The reaction O-H* + Si2Cl6 → O-Si(SiCl3)Cl2* + HCl (first ligand exchange; SiCl3 = trichlorosilyl) on α-quartz SiO2(10-10) with 7.6 vicinal silanols per nm² (lateral cell size 1.31 nm²) was studied in RPBE//r2SCAN+rVV10 (remark: not checked against measurements), where its ΔE_ads of the pre-reaction complex (negative when bound) equals 0.54 eV, its reaction energy from separated reactants to separated products equals 0.75 eV, its E(separated products) − E(separated reactants) at the best site found equals 0.66 eV, its energy of reaction with all products still adsorbed, relative to the isolated reactants equals 1.26 eV and its energy cost of releasing the product molecule from the surface into the gas phase equals -0.51 eV.

Within rev-vdW-DF2//r2SCAN+rVV10, the reaction N-W(NtBu)2(NMe2)* + N2H4 → N-W(NtBu)2(NHNH2)* + HNMe2 (co-reactant's ligand exchange; following N-H* + W(NtBu)2(NMe2)2 → N-W(NtBu)2(NMe2)* + HNMe2; the grafted W is bonded to one NH of the surface) on (0001) face of β-Si3N4 bearing 6.0 NH2 and 6.0 NH per 100 Å² (lateral cell size 1.50 nm²) (remark: not checked against measurements) is found to have a ΔE_ads of the pre-reaction complex (negative when bound) of -0.48 eV, a reaction energy from separated reactants to separated products of 0.07 eV, an E(separated products) − E(separated reactants) at the best site found of -0.04 eV, an energy of reaction with all products still adsorbed, relative to the isolated reactants of -0.24 eV and an energy cost of releasing the product molecule from the surface into the gas phase of 0.31 eV.

Within rev-vdW-DF2//r2SCAN+rVV10, the ligand transfer F* + HCOOH → HCOO* + HF, which hands HCOO to a top In atom (originally bonded to 6 F) on InF3(01-12) (A = 1.17 nm² per surface cell) (remark: not checked against measurements) is found to have a ΔE_ads before reaction (negative if bound) of -1.07 eV, an energy of the adsorbed products relative to the separated reactants, before desorption of -0.29 eV and a ΔE_rxn (separated reactants → separated products, lowest-energy surface configuration found) of -0.59 eV.

Within HSE06-D3(BJ)//r2SCAN+rVV10, the reaction GeCl4(g) → GeCl3* + Cl* (dissociative adsorption) at the two atoms of one dimer (bare Ge and bare Ge) on otherwise H-covered Ge(001) with a (2×1) reconstruction (lateral cell area of 2.56 nm²) (remark: not checked against measurements) is found to have an adsorption energy of the reactant before it reacts (negative values mean binding) of -0.63 eV and an energy of reaction, from isolated reactants to product of -2.76 eV.

Within rev-vdW-DF2//r2SCAN+rVV10, the reaction O-SnMe3* + H2O → O-SnMe2(OH)* + CH4 (co-reactant's ligand exchange; following O-H* + SnMe4 → O-SnMe3* + CH4; the grafted Sn is bonded to one O of the surface) on hydroxylated rutile SnO2(110) with 4.7 terminal OH and 4.7 bridging OH per nm² (lateral cell area of 1.29 nm²) (remark: not checked against measurements; sensitive to the slab's thickness) is found to have an adsorption energy of the reactant before it reacts (negative values mean binding) of -0.70 eV.

The reaction O-H* + GaMe3 → O-GaMe2* + CH4 (first ligand exchange) on hydroxylated α-Al2O3(0001), with 5.1 terminal OH and 5.1 bridging OH per nm² (1.37 nm² cell) was studied in RPBE//r2SCAN+rVV10 (remark: not checked against measurements), where its ΔE_ads of the pre-reaction complex (negative when bound) equals 0.20 eV, its reaction energy from separated reactants to separated products equals -1.09 eV, its E(separated products) − E(separated reactants) at the best site found equals -1.44 eV and its energy of reaction with all products still adsorbed, relative to the isolated reactants equals -1.10 eV.

The etch step (*Si)2(*SiH)Si• + CH3Cl(g) → (*Si)2(*SiH)SiCl + CH3(g) (the dangling bond taking Cl from CH3Cl) on Si(100)-(2×1):H with one H per dimer atom (1.18 nm² slab model) was studied in rev-vdW-DF2//r2SCAN+rVV10 (remark: not checked against measurements), where its ΔE_ads prior to reaction (< 0 when bound) equals -0.25 eV, its reaction energy from separated reactants to separated products equals -0.40 eV, its reaction energy ΔEr (free reactants to adsorbed products, desorption excluded) equals -0.47 eV and its energy required to desorb the volatile reaction product equals 0.07 eV.

The reaction GaCl3(g) → GaCl2* + Cl* (dissociative adsorption; GaCl2 goes to the P atom and Cl to the In atom) at two bonded surface atoms (bare In and bare P) on clean InP(110) (1.47 nm² cell) was studied in r2SCAN+rVV10 (remark: not checked against measurements), where its adsorption energy of the reactant before it reacts (negative values mean binding) equals -2.54 eV and its energy of reaction, from isolated reactants to product equals -1.91 eV.

Within rev-vdW-DF2//r2SCAN+rVV10, the reaction N2H4 → NHNH2* + H* (dissociative adsorption) on bare Ta(110) (1.23 nm² cell) (remark: not checked against measurements) is found to have an adsorption energy of the reactant before it reacts (negative values mean binding) of -1.64 eV and an energy of reaction, from isolated reactants to product of -3.43 eV.

Within HSE06-D3(BJ)//r2SCAN+rVV10, the reaction O-In(NMe2)2* + H2O → O-In(NMe2)(OH)* + HNMe2 (co-reactant's ligand exchange; following O-H* + In(NMe2)3 → O-In(NMe2)2* + HNMe2; the grafted In is bonded to one O and two OH of the surface) on hydroxyl-covered β-Ga2O3(010) surface bearing 5.8 terminal and 5.8 bridging OH groups nm⁻² (lateral cell area of 1.37 nm²) (remark: not checked against measurements) is found to have an adsorption energy of the reactant before it reacts (negative values mean binding) of -0.67 eV, an energy of the separated products relative to the separated reactants, at the best site found of -0.68 eV and an E(adsorbed products) − E(separated reactants), before desorption of -1.01 eV.

Within ωB97M-V//r2SCAN+rVV10, the reaction PH2C(CH3)3(g) → PHC(CH3)3* + H* (dissociative adsorption; PHC(CH3)3 goes to the Al atom and H to the Sb atom) at two bonded surface atoms (bare Al and bare Sb) on bare AlSb(110) (lateral cell area of 1.61 nm²) (remark: not checked against measurements) is found to have an adsorption energy of the reactant before it reacts (negative values mean binding) of -1.39 eV and an energy of reaction, from isolated reactants to product of -0.47 eV.

Within ωB97M-V//r2SCAN+rVV10, the reaction Zn(C2H5)2(g) → ZnC2H5* + C2H5* (dissociative adsorption; ZnC2H5 goes to the Sb atom and C2H5 to the Ga atom) at two bonded surface atoms (bare Ga and bare Sb) on bare GaSb(110) (lateral cell area of 1.58 nm²) (remark: not checked against measurements) is found to have an adsorption energy of the reactant before it reacts (negative values mean binding) of -0.88 eV and an energy of reaction, from isolated reactants to product of -1.46 eV.

The ligand transfer F* + CH3OH → OCH3* + HF, which hands OCH3 to a top Zn atom (originally bonded to 4 F and 1 O) on fluorinated ZnO(10-10) in the wurtzite structure, 11.9×10¹⁴ F/cm² (A = 1.34 nm² per surface cell) was studied in HSE06-D3(BJ)//r2SCAN+rVV10 (remark: not checked against measurements; the surface is metastable, as it has a lower form), where its ΔE_ads before reaction (negative if bound) equals -0.82 eV, its reaction energy from the separated reactants to the separated products equals -0.06 eV, its energy of the adsorbed products relative to the separated reactants, before desorption equals -0.35 eV and its reaction energy of the product desorption step equals 0.29 eV.

Within rev-vdW-DF2//r2SCAN+rVV10, the ligand transfer F* + CH3OH → OCH3* + HF, which hands OCH3 to a top Zr atom (originally bonded to 6 F) on β-ZrF4(100) slab (A = 1.54 nm² per surface cell) (remark: not checked against measurements) is found to have a ΔE_ads before reaction (negative if bound) of -1.31 eV, a reaction energy from the separated reactants to the separated products of -0.07 eV, an energy of the adsorbed products relative to the separated reactants, before desorption of -0.29 eV and a reaction energy of the product desorption step of 0.22 eV.

Within r2SCAN+rVV10, the etch step *GaCl + Cl2(g) → *GaCl-Cl + Cl (on 1 P), where Cl is shared with Ga (Cl2 splitting its Cl-Cl bond; once the site has reacted with 1 Cl2) on bare GaP(110) (1.25 nm² cell) (remark: not checked against measurements) is found to have a ΔE_ads prior to reaction (< 0 when bound) of -0.60 eV and a ΔE_rxn from isolated reactants to product of -2.17 eV.

The reaction CCl4(g) → CCl3* + Cl* (dissociative adsorption; CCl3 goes to the As atom and Cl to the Ga atom) at two bonded surface atoms (bare Ga and bare As) on clean GaAs(110) (1.35 nm² cell) was studied in HSE06-D3(BJ)//r2SCAN+rVV10 (remark: not checked against measurements), where its adsorption energy of the reactant before it reacts (negative values mean binding) equals -0.57 eV and its energy of reaction, from isolated reactants to product equals -2.30 eV.

The ligand transfer F* + AlCl3 → Cl* + AlFCl2, which hands Cl to a top Hf atom (originally bonded to 5 F and 1 O) on a-HfO2 with 6.7 F/nm² (A = 1.19 nm² per surface cell) was studied in rev-vdW-DF2//r2SCAN+rVV10 (remark: not checked against measurements; one patch of a glass that a learned potential made; the surface is metastable, as it has a lower form), where its ΔE_ads before reaction (negative if bound) equals -1.77 eV, its reaction energy from the separated reactants to the separated products equals 0.01 eV, its energy of the adsorbed products relative to the separated reactants, before desorption equals -1.69 eV and its reaction energy of the product desorption step equals 1.70 eV.

The reaction H2O(g) + H* → OH* + H2(g) (exchange with a surface group; the molecule's H atom bonds to the surface group's H atom, and the rest of the molecule stays on the surface) at a surface Al atom on AlN(11-20) slab, otherwise clean (lateral cell size 1.07 nm²) was studied in r2SCAN+rVV10 (remark: not checked against measurements), where its ΔE_ads of the pre-reaction complex (negative when bound) equals -2.15 eV, its reaction energy from separated reactants to separated products equals -0.67 eV, its energy of reaction with all products still adsorbed, relative to the isolated reactants equals -0.95 eV and its energy cost of releasing the product molecule from the surface into the gas phase equals 0.28 eV.

The reaction SnH4(g) → SnH3* + H* (dissociative adsorption) at neighbouring atoms of two dimers in one row (bare Ge and bare Ge) on clean Si(001)-2×1 (2.36 nm² cell) was studied in HSE06-D3(BJ)//r2SCAN+rVV10 (remark: not checked against measurements), where its adsorption energy of the reactant before it reacts (negative values mean binding) equals -0.88 eV.

The ligand transfer F* + SiHCl(CH3)2 → H* + SiFCl(CH3)2, which hands H to a top Al atom (originally bonded to 6 F) on α-AlF3(01-12) at its sixfold-coordinated site (A = 1.92 nm² per surface cell) was studied in RPBE//r2SCAN+rVV10 (remark: not checked against measurements), where its ΔE_ads before reaction (negative if bound) equals -0.05 eV, its reaction energy from the separated reactants to the separated products equals 0.44 eV, its energy of the adsorbed products relative to the separated reactants, before desorption equals 0.06 eV and its reaction energy of the product desorption step equals 0.38 eV.

Within RPBE//r2SCAN+rVV10, the reaction Si2Cl6 → SiCl3* + SiCl3* (dissociative adsorption; SiCl3 = trichlorosilyl) on bare RuO2(110) (1.18 nm² cell) (remark: not checked against measurements; its electronic state is in doubt; r2SCAN+rVV10's magnetism here may be an artefact) is found to have an adsorption energy of the reactant before it reacts (negative values mean binding) of 0.31 eV, an energy of reaction, from isolated reactants to product of -0.40 eV and a reaction energy at the most stable site found, from separated reactants to product of -3.22 eV.

Within HSE06-D3(BJ)//r2SCAN+rVV10, the reaction AsH2C(CH3)3(g) → AsHC(CH3)3* + H* (dissociative adsorption; AsHC(CH3)3 goes to the Ge atom and H to the Sn atom) at neighbouring atoms of two dimers in one row (bare Ge and bare Sn) on bare Ge(001)-2×1 surface (lateral cell area of 2.56 nm²) (remark: not checked against measurements) is found to have an adsorption energy of the reactant before it reacts (negative values mean binding) of -1.47 eV and an energy of reaction, from isolated reactants to product of -1.38 eV.

Within r2SCAN+rVV10, the reaction Mg(C5H5)2(g) → MgC5H5* + C5H5* (dissociative adsorption; MgC5H5 goes to the N atom and C5H5 to the In atom) at two top atoms that face each other across a trough (bare In and bare N) on bare InN(11-20) (lateral cell area of 1.40 nm²) (remark: not checked against measurements) is found to have an adsorption energy of the reactant before it reacts (negative values mean binding) of -2.08 eV and an energy of reaction, from isolated reactants to product of -0.84 eV.

Within RPBE//r2SCAN+rVV10, the reaction InMe3 → InMe2* + Me* (dissociative adsorption) on bare GaN(10-10) (0.99 nm² cell) (remark: not checked against measurements) is found to have a ΔE_ads of the pre-reaction complex (negative when bound) of -0.22 eV, a reaction energy ΔEr with respect to the isolated reactants of -1.16 eV and a reaction energy from the separated reactants to the product, at the best site found of -1.19 eV.

Within rev-vdW-DF2//r2SCAN+rVV10, the reaction PH3(g) + Cl* → PH2* + HCl(g) (exchange with a surface group; the molecule's H atom bonds to the surface group's Cl atom, and the rest of the molecule stays on the surface) at a surface In atom on otherwise uncovered (110) surface of InSb (H bonded to a neighbouring Sb, A = 1.80 nm² per cell) (remark: not checked against measurements) is found to have an adsorption energy of the reactant before it reacts (negative values mean binding) of -0.68 eV, a reaction energy from separated reactants to separated products of 0.91 eV, an energy of the separated products relative to the separated reactants, at the best site found of 0.72 eV, an E(adsorbed products) − E(separated reactants), before desorption of 0.42 eV and an E_des (product) of 0.48 eV.

Within RPBE//r2SCAN+rVV10, the ligand transfer F* + AlH(CH3)2 → H* + AlF(CH3)2, which hands H to a top Hf atom (originally bonded to 6 F) on HfF4(100) (A = 1.52 nm² per surface cell) (remark: not checked against measurements) is found to have a ΔE_ads before reaction (negative if bound) of -0.67 eV, a reaction energy from the separated reactants to the separated products of 0.47 eV, an energy of the adsorbed products relative to the separated reactants, before desorption of -0.37 eV and a reaction energy of the product desorption step of 0.84 eV.